DFT (PBEsol) run on CaThI₆ in No. 148, neutral calcium self-interstitial (Caᵢ), supercell size: 32 atoms finished: total magnetic moment per cell = 2 Bohr magnetons, maximum atom-resolved spin moment = 0.243 Bohr magnetons
r2SCAN+rVV10 run on CaFeSbO5 in C2/c, Cd substituting for Fe, 1 in 4 finished: total magnetic moment per cell = 6 Bohr magnetons, maximum atom-resolved spin moment = 3.833 Bohr magnetons